Sn2Ge3Si3 (space group P3m1) was studied in PBEsol, where its lowest optical phonon frequency at Γ (imaginary shown as negative) equals 41.28 cm^-1.
Within Stillinger-Weber (force field), rhombohedral Zn₂STe (space group #160) is found to have a lowest optical phonon frequency at Γ (imaginary shown as negative) of 84.83 cm^-1.
orthorhombic TaNbP₂ (space group #44) was studied in PET-MAD-S 1.6+D3(BJ) (machine-learned potential), where its lowest optical phonon frequency at Γ (imaginary shown as negative) equals 151.0 cm^-1.
Within PBE, anatase TiO2 (space group I41/amd) (-2% uniaxial strain along [110]) is found to have a lowest optical phonon frequency at Γ (imaginary shown as negative) of 125.4 cm^-1.
tetragonal TiHfCN (space group #123) was studied in r2SCAN, where its lowest optical phonon frequency at Γ (imaginary shown as negative) equals 219.2 cm^-1.
monoclinic AlBN₂ (space group #8) ((100) plane strained biaxially by -0.8%) was studied in PBEsol, where its lowest optical phonon frequency at Γ (imaginary shown as negative) equals 236.0 cm^-1 and its orientationally averaged electronic relative permittivity εr,∞ equals 4.957.
Within PET-OMat-S (machine-learned potential), tetragonal Ti₃Ag₅ (space group #123) is found to have a lowest optical phonon frequency at Γ (imaginary shown as negative) of 70.04 cm^-1.
trigonal TiTaNb₂N₄ (space group #156) was studied in PBEsol, where its lowest optical phonon frequency at Γ (imaginary shown as negative) equals 95.48 cm^-1.
Within LDA, rhombohedral ZnHgTe₂ (space group #160) is found to have a lowest optical phonon frequency at Γ (imaginary shown as negative) of 27.56 cm^-1.
trigonal MgZnSSe (space group #156) (+0.8% [0001] uniaxial strain) was studied in PBEsol, where its lowest optical phonon frequency at Γ (imaginary shown as negative) equals 39.57 cm^-1, its orientationally averaged electronic relative permittivity εr,∞ equals 5.490 and its n∞ (orientational average) equals 2.343.
tetragonal HfTiO₄ (space group #119) ((001) plane strained biaxially by -0.8%) was studied in PBE, where its lowest optical phonon frequency at Γ (imaginary shown as negative) equals -98.53 cm^-1.
Within GFN1-xTB (tight binding), fluorite-type CoSi₂ ((001) plane strained biaxially by +0.75%) is found to have a lowest optical phonon frequency at Γ (imaginary shown as negative) of 296.1 cm^-1.
Experiment gives ZrO2 (tetragonal, P42/nmc) a refractive index of 2.05 (film, visible region, approximate). Experiment gives unstrained ZrO2 (tetragonal, P42/nmc) an electronic permittivity of 4.9 (orientation average). Within PBEsol, t-ZrO₂ (+0.8% [100] uniaxial strain) is found to have a lowest optical phonon frequency at Γ (imaginary shown as negative) of 96.69 cm^-1, an orientationally averaged electronic relative permittivity εr,∞ of 5.596 and a n∞ (orientational average) of 2.366.
Within PET-OMAD-S (machine-learned potential), monoclinic RbLuAg₈Sb₄ (space group #12) is found to have a lowest optical phonon frequency at Γ (imaginary shown as negative) of 34.75 cm^-1.
Within LDA, an ultrathin sheet of TaTeSe is found to have a lowest optical phonon frequency at Γ (imaginary shown as negative) of 110.0 cm^-1.
Ti3C2Ge (space group P63/mmc) (+1.5% biaxial strain in the (0001) plane) was studied in r2SCAN, where its lowest optical phonon frequency at Γ (imaginary shown as negative) equals 82.77 cm^-1.
orthorhombic MgZnO₂ (space group #31) (-2% [010] uniaxial strain) was studied in MACE-MPA-0 (machine-learned potential), where its lowest optical phonon frequency at Γ (imaginary shown as negative) equals 107.5 cm^-1.
rhombohedral MgSnO₃ (space group #160) ((0001) plane strained biaxially by -2%) was studied in rev-vdW-DF2, where its lowest optical phonon frequency at Γ (imaginary shown as negative) equals 28.58 cm^-1.
tetragonal IrCuAl₂ (space group #123) (under biaxial strain of -3% in the (100) plane, other dimensions fixed) was studied in PET-OMat-S (machine-learned potential), where its lowest optical phonon frequency at Γ (imaginary shown as negative) equals 131.1 cm^-1.
Within PET-OMAD-S (machine-learned potential), trigonal GaAlNP (space group #156) ((10-10) plane strained biaxially by -2%) is found to have a lowest optical phonon frequency at Γ (imaginary shown as negative) of 107.0 cm^-1.
Within EAM (force field), AgCu (space group P4/mmm) is found to have a lowest optical phonon frequency at Γ (imaginary shown as negative) of 138.0 cm^-1.
Within PET-OMat-S (machine-learned potential), monoclinic CoNiAu₂Sn₄ (space group #10) is found to have a lowest optical phonon frequency at Γ (imaginary shown as negative) of 56.03 cm^-1.
Within SevenNet-l3i5 (machine-learned potential), orthorhombic Na₆Cl₅Br (space group #65) is found to have a lowest optical phonon frequency at Γ (imaginary shown as negative) of 61.69 cm^-1.
Ta3NbC4 (space group Cmmm) was studied in MACE-MPA-0 (machine-learned potential), where its lowest optical phonon frequency at Γ (imaginary shown as negative) equals 84.42 cm^-1.